Calculated properties

Formula & Case & Method & Shortest Mn–O bond distance to the ligand's carboxyl O [Å] & Longest Mn–O(carboxyl) bond length [Å] & Shortest Mn–O(aqua) bond length [Å] & Largest Mn–O$_w$ bond distance [Å] \\
\hline
[Mn(C$_2$H$_3$O$_2$)$_2$(H$_2$O)$_3$] species in an aqueous medium & distorted octahedral, sextet, ligand bound by 3 carboxyl O; ligand, in any protonation state: acetate & B3LYP-D4/C-PCM with no outer waters & 2.109 & 2.266 & 2.221 & 2.245 \\